DFT results

Calculations on ZrNb5C6 (C2/m) with r2SCAN yield a bulk modulus K of 298 GPa.
Calculations on tetragonal Ba₂O₅Se (I4mm) with HSE06+D3 yield an average volume per atom of 16.5 Å³/atom.
With Boltzmann equation in r2SCAN+rVV10, with In's mass set to 27, we obtain for cubic ordered In₀.₁₂₅Al₀.₈₇₅As (F4̄3m) (temperature: 300, mass of: In, mass: 27.0) a Tr(κ_ph)/3 at T = 300 K from the phonon Boltzmann equation at the r2SCAN level, with one atomic species assigned a different mass of 60.65 W/m-K, a lattice thermal conductivity along the most conductive direction at 300 K (BTE, r2SCAN, atomic mass of one element changed) of 60.65 W/m-K, a smallest principal component of the lattice thermal conductivity tensor at 300 K from the Boltzmann transport equation with r²SCAN and a modified mass for one element of 60.65 W/m-K, a lattice thermal conductivity anisotropy κ_max/κ_min at 300 K with one element's mass changed (BTE, r2SCAN) of 1.00, an orientationally averaged lattice thermal conductivity κ_l at 300 K with monoisotopic elements and mass substitution on one species (Peierls–Boltzmann equation, r2SCAN) of 60.70 W/m-K and an average phonon linewidth-to-frequency ratio at 300 K from the r2SCAN Boltzmann transport equation with the mass of one element modified of 0.27 %.
With r2SCAN+rVV10, we obtain for the (001) surface of SrCaSn (Pnma) a surface energy of 0.77 J m⁻².